Computed values

At the r2SCAN+U level, Mo₂Bi₂₈O₄₇ (space group P1, #1) shows a crystallographic density D_x of 8.48 g/cm³ and an energy above the convex hull of competing phases of 28 meV/atom.
At the r2SCAN level, Ga₁₅Ir₂₄MnLa₈ (space group Cmm2, #35) shows a crystallographic density D_x of 13.38 g/cm³, an energy above the convex hull of competing phases of 6 meV/atom, a cohesive energy of 5.91 eV per atom and a DOS at the Fermi level of 0.59 per eV per atom.